First-principles data

crystal  case  method  mean isomer shift against InSb [mm/s]
gruzdevite (Hg₃Cu₆Sb₄S₁₂)  Mössbauer signal from 121Sb nuclei  r2SCAN  -3.40